chlorine–tantalum neutral-atom pair in isolation, lowest state found, referenced to the free atoms | scalar-relativistic PBE0 (remark: not checked against measurements; lacks spin-orbit coupling, which matters here) | energy relative to the separated atoms at R = 1 Å: 130.3 eV | energy relative to the separated atoms at R = 1.1 Å: 84.19 eV | energy relative to the separated atoms at R = 1.2 Å: 53.82 eV | energy relative to the separated atoms at R = 1.3 Å: 33.57 eV | energy relative to the separated atoms at R = 1.4 Å: 20.22 eV | energy relative to the separated atoms at R = 1.5 Å: 11.29 eV
tin–iodine neutral-atom pair in isolation, lowest state found, referenced to the free atoms | scalar-relativistic PBE0 (remark: not checked against measurements) | energy relative to the separated atoms at R = 2.4 Å: -2.418 eV
an isolated pair of neutral As and Re atoms, lowest electronic state found, relative to the separate atoms | scalar-relativistic ωB97M-V (remark: not checked against measurements) | energy relative to the separated atoms at R = 0.8 Å: 496.0 eV | energy relative to the separated atoms at R = 0.9 Å: 303.4 eV
cobalt–nickel neutral-atom pair in isolation, lowest state found, referenced to the free atoms | scalar-relativistic LDA (remark: not checked against measurements) | energy relative to the separated atoms at R = 0.25 Å: 8040.9 eV | energy relative to the separated atoms at R = 0.3 Å: 5193.3 eV | energy relative to the separated atoms at R = 0.35 Å: 3540.6 eV | energy relative to the separated atoms at R = 0.4 Å: 2465.6 eV | energy relative to the separated atoms at R = 0.45 Å: 1683.7 eV | energy relative to the separated atoms at R = 0.5 Å: 1170.7 eV
argon–copper neutral-atom pair in isolation, lowest state found, referenced to the free atoms | scalar-relativistic Hartree-Fock (remark: not checked against measurements) | energy relative to the separated atoms at R = 1.1 Å: 47.57 eV | energy relative to the separated atoms at R = 1.2 Å: 31.66 eV | energy relative to the separated atoms at R = 1.3 Å: 21.06 eV | energy relative to the separated atoms at R = 1.4 Å: 14.03 eV | energy relative to the separated atoms at R = 1.5 Å: 9.420 eV | energy relative to the separated atoms at R = 1.6 Å: 6.411 eV
an isolated pair of neutral H and Ba atoms, lowest electronic state found, relative to the separate atoms | scalar-relativistic r2SCAN (remark: not checked against measurements) | energy relative to the separated atoms at R = 0.05 Å: 10381.8 eV | energy relative to the separated atoms at R = 0.07 Å: 6478.7 eV | energy relative to the separated atoms at R = 0.1 Å: 3761.2 eV | energy relative to the separated atoms at R = 0.125 Å: 2612.4 eV | energy relative to the separated atoms at R = 0.15 Å: 1919.9 eV | energy relative to the separated atoms at R = 0.2 Å: 1153.5 eV
fluorine–nickel neutral-atom pair in isolation, lowest state found, referenced to the free atoms | scalar-relativistic PBE0 (remark: not checked against measurements) | energy relative to the separated atoms at R = 0.4 Å: 966.5 eV | energy relative to the separated atoms at R = 0.45 Å: 670.1 eV | energy relative to the separated atoms at R = 0.5 Å: 474.4 eV | energy relative to the separated atoms at R = 0.6 Å: 253.5 eV | energy relative to the separated atoms at R = 0.7 Å: 144.8 eV | energy relative to the separated atoms at R = 0.8 Å: 85.86 eV
copper–xenon neutral-atom pair in isolation, lowest state found, referenced to the free atoms | scalar-relativistic CCSD(T) (remark: not checked against measurements) | energy relative to the separated atoms at R = 1.3 Å: 42.98 eV | energy relative to the separated atoms at R = 1.4 Å: 28.09 eV | energy relative to the separated atoms at R = 1.5 Å: 18.37 eV | energy relative to the separated atoms at R = 1.6 Å: 11.95 eV | energy relative to the separated atoms at R = 1.8 Å: 4.939 eV | energy relative to the separated atoms at R = 2 Å: 1.971 eV
an isolated pair of neutral Li and Kr atoms, lowest electronic state found, relative to the separate atoms | scalar-relativistic CCSD(T) (remark: not checked against measurements) | energy relative to the separated atoms at R = 0.8 Å: 69.62 eV | energy relative to the separated atoms at R = 0.9 Å: 48.52 eV | energy relative to the separated atoms at R = 1 Å: 34.28 eV | energy relative to the separated atoms at R = 1.1 Å: 24.16 eV | energy relative to the separated atoms at R = 1.2 Å: 16.88 eV | energy relative to the separated atoms at R = 1.3 Å: 11.70 eV
nitrogen–lutetium neutral-atom pair in isolation, lowest state found, referenced to the free atoms | scalar-relativistic LDA (remark: not checked against measurements) | energy relative to the separated atoms at R = 0.5 Å: 737.0 eV | energy relative to the separated atoms at R = 0.6 Å: 404.9 eV | energy relative to the separated atoms at R = 0.7 Å: 226.3 eV | energy relative to the separated atoms at R = 0.8 Å: 125.9 eV | energy relative to the separated atoms at R = 0.9 Å: 69.74 eV | energy relative to the separated atoms at R = 1 Å: 38.19 eV
an isolated pair of neutral Ar and Rh atoms, lowest electronic state found, relative to the separate atoms | scalar-relativistic ωB97M-V (remark: not checked against measurements) | energy relative to the separated atoms at R = 0.25 Å: 8605.0 eV | energy relative to the separated atoms at R = 0.3 Å: 5721.5 eV | energy relative to the separated atoms at R = 0.35 Å: 3951.5 eV | energy relative to the separated atoms at R = 0.4 Å: 2745.4 eV | energy relative to the separated atoms at R = 0.45 Å: 1969.9 eV | energy relative to the separated atoms at R = 0.5 Å: 1453.1 eV
scandium–silver neutral-atom pair in isolation, lowest state found, referenced to the free atoms | scalar-relativistic PBE0 (remark: not checked against measurements) | energy relative to the separated atoms at R = 2 Å: 0.899 eV | energy relative to the separated atoms at R = 2.2 Å: -0.436 eV | energy relative to the separated atoms at R = 2.4 Å: -1.073 eV
manganese–arsenic neutral-atom pair in isolation, lowest state found, referenced to the free atoms | scalar-relativistic ωB97M-V (remark: not checked against measurements) | energy relative to the separated atoms at R = 0.25 Å: 8701.8 eV | energy relative to the separated atoms at R = 0.3 Å: 5670.2 eV | energy relative to the separated atoms at R = 0.35 Å: 3910.7 eV | energy relative to the separated atoms at R = 0.4 Å: 2655.0 eV | energy relative to the separated atoms at R = 0.45 Å: 1839.1 eV | energy relative to the separated atoms at R = 0.5 Å: 1313.6 eV
potassium–xenon neutral-atom pair in isolation, lowest state found, referenced to the free atoms | scalar-relativistic LDA (remark: not checked against measurements) | energy relative to the separated atoms at R = 3.25 Å: 0.048 eV | energy relative to the separated atoms at R = 3.5 Å: -0.013 eV | energy relative to the separated atoms at R = 3.75 Å: -0.037 eV
yttrium–lead neutral-atom pair in isolation, lowest state found, referenced to the free atoms | scalar-relativistic MP2 (remark: not checked against measurements; lacks spin-orbit coupling, which matters here) | energy relative to the separated atoms at R = 1.8 Å: 11.96 eV | energy relative to the separated atoms at R = 2 Å: 4.517 eV | energy relative to the separated atoms at R = 2.2 Å: 1.050 eV | energy relative to the separated atoms at R = 2.4 Å: -0.186 eV | energy relative to the separated atoms at R = 2.6 Å: -1.273 eV
bromine–tungsten neutral-atom pair in isolation, lowest state found, referenced to the free atoms | scalar-relativistic LDA (remark: not checked against measurements; lacks spin-orbit coupling, which matters here) | energy relative to the separated atoms at R = 1.1 Å: 128.8 eV | energy relative to the separated atoms at R = 1.2 Å: 82.66 eV | energy relative to the separated atoms at R = 1.3 Å: 51.94 eV | energy relative to the separated atoms at R = 1.4 Å: 32.12 eV | energy relative to the separated atoms at R = 1.5 Å: 19.21 eV | energy relative to the separated atoms at R = 1.6 Å: 10.54 eV
iron–strontium neutral-atom pair in isolation, lowest state found, referenced to the free atoms | scalar-relativistic PBE0 (remark: not checked against measurements) | energy relative to the separated atoms at R = 0.25 Å: 10120.3 eV | energy relative to the separated atoms at R = 0.3 Å: 6711.9 eV | energy relative to the separated atoms at R = 0.35 Å: 4449.4 eV | energy relative to the separated atoms at R = 0.4 Å: 3067.4 eV | energy relative to the separated atoms at R = 0.45 Å: 2201.3 eV | energy relative to the separated atoms at R = 0.5 Å: 1613.9 eV
selenium–yttrium neutral-atom pair in isolation, lowest state found, referenced to the free atoms | scalar-relativistic r2SCAN (remark: not checked against measurements) | energy relative to the separated atoms at R = 0.3 Å: 8440.7 eV | energy relative to the separated atoms at R = 0.35 Å: 5702.9 eV | energy relative to the separated atoms at R = 0.4 Å: 3944.4 eV | energy relative to the separated atoms at R = 0.45 Å: 2833.5 eV | energy relative to the separated atoms at R = 0.5 Å: 2108.2 eV | energy relative to the separated atoms at R = 0.6 Å: 1133.5 eV
chlorine–zirconium neutral-atom pair in isolation, lowest state found, referenced to the free atoms | scalar-relativistic LDA (remark: not checked against measurements) | energy relative to the separated atoms at R = 0.25 Å: 7453.7 eV | energy relative to the separated atoms at R = 0.3 Å: 4880.4 eV | energy relative to the separated atoms at R = 0.35 Å: 3391.1 eV | energy relative to the separated atoms at R = 0.4 Å: 2427.3 eV | energy relative to the separated atoms at R = 0.45 Å: 1727.5 eV | energy relative to the separated atoms at R = 0.5 Å: 1257.1 eV
tin–hafnium neutral-atom pair in isolation, lowest state found, referenced to the free atoms | scalar-relativistic ωB97M-V (remark: not checked against measurements) | energy relative to the separated atoms at R = 0.9 Å: 431.6 eV | energy relative to the separated atoms at R = 1 Å: 273.1 eV
fluorine–arsenic neutral-atom pair in isolation, lowest state found, referenced to the free atoms | scalar-relativistic CCSD(T) (remark: not checked against measurements; less sure, as one determinant describes the pair poorly) | energy relative to the separated atoms at R = 0.25 Å: 3656.6 eV
indium–tellurium neutral-atom pair in isolation, lowest state found, referenced to the free atoms | scalar-relativistic ωB97M-V (remark: not checked against measurements) | energy relative to the separated atoms at R = 1.4 Å: 50.98 eV | energy relative to the separated atoms at R = 1.5 Å: 33.32 eV | energy relative to the separated atoms at R = 1.6 Å: 21.51 eV | energy relative to the separated atoms at R = 1.8 Å: 7.981 eV | energy relative to the separated atoms at R = 2 Å: 1.652 eV | energy relative to the separated atoms at R = 2.2 Å: -1.152 eV
magnesium–chlorine neutral-atom pair in isolation, lowest state found, referenced to the free atoms | scalar-relativistic r2SCAN (remark: not checked against measurements) | energy relative to the separated atoms at R = 0.125 Å: 10366.9 eV | energy relative to the separated atoms at R = 0.15 Å: 7612.4 eV | energy relative to the separated atoms at R = 0.2 Å: 4440.4 eV | energy relative to the separated atoms at R = 0.25 Å: 2790.0 eV | energy relative to the separated atoms at R = 0.3 Å: 1871.4 eV | energy relative to the separated atoms at R = 0.35 Å: 1331.2 eV
germanium–hafnium neutral-atom pair in isolation, lowest state found, referenced to the free atoms | scalar-relativistic MP2 (remark: not checked against measurements; lacks spin-orbit coupling, which matters here) | energy relative to the separated atoms at R = 1.8 Å: 2.296 eV | energy relative to the separated atoms at R = 2.2 Å: -2.999 eV